r2SCAN+D4 run on Ga4Al4TeSe7 (P3m1), neutral Se vacancy (site 7 of 7), 48-atom cell, from the pure elements finished: formation energy = 3.42 eV
r2SCAN run on Rh3Sn (P6_3/mmc, No. 194) finished: mean density of states in a window of roughly ±0.2 eV centred on EF = 0.795 states/eV per atom
LDA run on Hg2Zn3Te5 (Cm, No. 8), substitutional In on the Hg site (site 1 of 2), 1 out of 6 finished: calculated energy separation between the highest filled and lowest empty states = 0.000 eV
HSE06+D3(BJ) run on HgZnSTe (P2, No. 3), substitutional Sb on the Te site (next to 1 Hg and 3 Zn), 1 out of 6 finished: calculated max. energy gap near EF = 1.082 eV, calculated energy separation between the highest filled and lowest empty states = 0.000 eV